Simulation summary

With harmonic transition-state theory on r²SCAN+rVV10//rev-vdW-DF2, we obtain for the elementary step CCO* + * → C2* + O* on Ru(101̄1) (remark: the same calculation in rev-vdW-DF2 missed its lab check on barriers) a log10 of the forward rate coefficient in s⁻¹ at 200 °C of -2.9, a log10 of the forward rate coefficient in s⁻¹ at 300 °C of -0.3, a log10 of the forward rate coefficient in s⁻¹ at 400 °C of 1.5 and a log10 of the backward rate constant in site⁻¹ s⁻¹ at 300 °C and unit coverages of -2.9.
Calculations on the reaction (CH3)3CNH2* → (CH3)3CNH* + H* on Mo(111) with harmonic transition-state theory on rev-vdW-DF2 (remark: this method missed its lab check on barriers) yield a log10 of the forward rate coefficient in s⁻¹ at 200 °C of 6.6, a log10 of the forward rate coefficient in s⁻¹ at 300 °C of 7.6, a log10 of the forward rate coefficient in s⁻¹ at 400 °C of 8.3, a log10 of the backward rate constant in site⁻¹ s⁻¹ at 300 °C and unit coverages of 0.0 and a base-10 logarithm of the reactive sticking coefficient at 300 °C of 0.0.